DFT results

α-cristobalite SiO2(101) surface with 4.9 single silanol groups per nm², band of the Si-H stretch of SiH3 bonded to O (2 modes per cell) at the reacting site after the step Hf-O-H* + SiH3(NiPr2) → Hf-O-SiH3* + HNiPr2 (earlier: HfCl4 binds at O-H and loses Cl as HCl, then H2O replaces the grafted group's Cl with OH, releasing HCl (three times)), computational cell 1.6 nm² in area by PBEsol (remark: such values missed their lab check in r2SCAN+rVV10; the product may have lower forms) => intensity-weighted ⟨ν̃_harm⟩ 2154 cm⁻¹